{"compound": "bixbyite In2O3", "space_group": "#206", "system": "In-site vacancy adjacent to Sn at the In position (V_In–Sn_In), on In bonded to 6 O at 2.18 Å on average and In bonded to 6 O at 2.19 Å on average, magnetization 1 μB per cell at charge +1 and 0 μB per cell at charge 0", "method": "DD-r2SCAN", "remark": "one charge is never the lowest (negative U); such barriers missed their lab check, and real ones can be far lower", "classical electron capture barrier at charge +1 from the configuration coordinate diagram [eV]": 0.02, "Marcus-theory energy barrier to electron capture, initial charge +1 [eV]": 0.02}
{"compound": "polar Pca2₁ Hf0.5Zr0.5O2 with cation-site fractions of 12.5% Sc and 6.25% Mo", "system": "zero stress, single Hf13Zr13Sc4Mo2O64 SQS cell, homogeneous polarization switching with polar and spacer layers interchanged", "method": "r2SCAN+rVV10", "remark": "this method missed its lab check; another path to the same state is lower; real films switch at far lower fields", "forward-switching intrinsic Ec, from the steepest gradient of the energy–polarization path [MV/cm]": 10.9, "intrinsic Ec from the steepest slope of the path (backward) [MV/cm]": 12.8}
{"compound": "the gas-phase dissociative ionization e⁻ + AlMe3(NMe3) → AlMe3⁺ + NMe3 + 2 e⁻", "method": "CCSD(T)//ωB97X-D3(BJ)", "remark": "not checked against measurements", "thermochemical threshold at 0 K [eV]": 10.22}
{"compound": "Ru(Me-amd)2(CO)2 adsorbed on Al-terminated RuAl(100) precovered with 4.3 C2H5 per nm²", "system": "1.61 nm² cell, Me-amd: N,N'-dimethylacetamidinate", "method": "r2SCAN+rVV10//rev-vdW-DF2", "remark": "the same calculation in rev-vdW-DF2 missed its lab check on clean surfaces", "Ead (negative = bound) [eV]": -1.14}
{"compound": "an interstitial H2 molecule in amorphous In-Ga-Zn oxide (In:Ga:Zn = 2:2:1)", "system": "mean over sites beside voids", "method": "HSE06 + transition-state theory with r2SCAN prefactors", "remark": "a learned potential made the glass; not checked against measurements", "decimal logarithm of the lowest-barrier H2 hopping rate per second at 100 °C, charge 0": 4.1, "decimal logarithm of the lowest-barrier H2 hopping rate per second at 250 °C, charge 0": 6.5, "decimal logarithm of the lowest-barrier H2 hopping rate per second at 400 °C, charge 0": 7.9}
{"compound": "GaN", "space_group": "#186", "system": "primary N recoil, B4 (wurtzite) structure, knock-on atom with 4 bonds to Ga, 192-atom box at 0 K, knock-on direction [0.19 0.81 -1 0.17], 14° from aiming at a first neighbour, Ga atom at forward distance 1.9 Å and lateral offset 0.5 Å, one simulation with 20.6 eV initial kinetic energy", "method": "RPBE on r2SCAN geometries", "remark": "not checked against measurements", "highest potential energy of any trajectory frame, referenced to the ideal crystal [eV]": 16.54}
{"compound": "m-ZrO2", "system": "Ti at the Zr position adjacent to La at the Zr position (Ti_Zr–La_Zr), charge 0, spin 1/2, about C1 symmetry, nucleus: Ti with 6 O at 1.85 to 2.14 Å, part of the defect, 2.89 Å from the atom with the most spin", "method": "PBEsol on HSE06 geometries", "remark": "a lower, rearranged state exists", "net unpaired spin inside the atomic Voronoi polyhedron [electrons]": -0.009}
{"compound": "polar orthorhombic (Pca21) HfO2 with Mg on 3.12% of the cation sites, compensating vacancies on 1.56% of the O sites and uncompensated vacancies on 3.12% of the O sites", "system": "stress-free, one quasi-random Hf31MgO61 cell, single domain, axis 1 the long one and 3 along the polarization as counted from fluorite", "method": "LDA", "remark": "not checked against measurements", "elastic tensor component C44 [GPa]": 87, "elastic tensor component C55 [GPa]": 90, "elastic tensor component C66 [GPa]": 128}
{"compound": "adsorbed AlH(CH3) splitting into adsorbed AlH and CH3 on θ-CuAl2(101) (Al/Cu-terminated)", "method": "optB88-vdW//rev-vdW-DF2", "remark": "the same calculation in rev-vdW-DF2 missed its lab check", "activation energy (Ea) relative to the adsorbed reactant state [eV]": 0.77}
{"compound": "heavily doped Si (Fd-3m) with Be substituting for 1.56% of the host atoms (7.7×10²⁰ cm⁻³)", "system": "neutral dopants arranged periodically, fixed undoped r2SCAN cell, without spin-orbit interaction", "method": "r2SCAN", "remark": "not checked against measurements", "energy of the lowest VBM-derived level in the doped crystal relative to the undoped VBM [eV]": -0.673, "spectral weight (SW) of the lowest of the levels split from the top of the valence band [%]": 8, "valence band edge shift due to doping (second split component from the bottom) [eV]": 0.212, "spectral weight (SW) of the second lowest of the levels split from the top of the valence band [%]": 91}
{"compound": "a-In–Ga–Zn–O with cation ratio In:Ga:Zn = 1:1:2", "system": "O atom (bonded to 1 In and 2 Zn; 3.39 Å from the defect) at an O vacancy (charge 0; the missing O was bonded to 1 In and 2 Zn; nearest metals Zn at 1.6 Å, Zn at 1.6 Å, In at 2.1 Å, Zn at 2.8 Å and In at 3.0 Å)", "method": "HSE06 on r2SCAN geometries", "remark": "such values missed their lab check; a learned potential made the glass", "¹⁷O quadrupole coupling constant (C_Q) [MHz]": 5.12}
{"compound": "bare Pt(111)", "system": "surface Pt atom (bonded to H and 9 Pt; level with the adsorbate-free surface's top heavy atom; one of 4 alike) beside reacted SiH3(NiPr2) (split into C6H14NSi (on Pt) and 3 × H (on Pt)), coverage 0.94 per nm²", "method": "r2SCAN+rVV10", "remark": "other products may be lower", "Pt–H bond length [Å]": 1.85, "length of the shortest platinum–platinum bond [Å]": 2.73, "Pt-Pt bond length (max) [Å]": 2.89}
{"compound": "Pd2Si", "space_group": "P-62m", "system": "Fe2P-type structure, in shear on (01-10) along [0001], other stresses relaxed", "method": "r2SCAN", "remark": "not checked against measurements; in r2SCAN an instability sets in before the peak", "engineering shear strain γm corresponding to the stress maximum [%]": 16.7}
{"compound": "(Ba, Mo)-codoped t-HfO2 (P42/nmc) with dopants on 3.12% and 3.12% of cation sites, respectively", "system": "zero pressure, one Hf30BaMoO64 SQS", "method": "r2SCAN+rVV10", "remark": "not checked against measurements; the tetragonal cell is distorted, and is tetragonal only on average", "Hill average of the bulk modulus, KH [GPa]": 178, "shear modulus (Voigt–Reuss–Hill average) [GPa]": 34}
{"compound": "MgZnO2 (Pmc21) with 6.25% of the Zn sites occupied by Ge (1.3×10²¹ cm⁻³)", "system": "ordered alloy, charge-neutral dopants repeated periodically, cell at the pristine-host r2SCAN lattice, dopant site symmetry m (Cs), spin-orbit omitted", "method": "r2SCAN", "remark": "not checked against measurements; another form is close in energy, and other methods may prefer it", "VBM energy of the doped crystal relative to the pristine VBM, after alignment at the host cores [eV]": -0.001, "spectral weight retained by the valence band edge [%]": 81, "percentage contribution of germanium to the valence band maximum (VBM) [%]": 0.0}
{"compound": "Co(acac)2 adsorbed on Si-terminated CoSi2(111) precovered with 4.0 CH3 per nm²", "system": "1.49 nm² cell, acac: acetylacetonate", "method": "RPBE//rev-vdW-DF2", "remark": "the same calculation in rev-vdW-DF2 missed its lab check on clean surfaces; the surface itself rearranges", "Ead (negative = bound) [eV]": 1.58}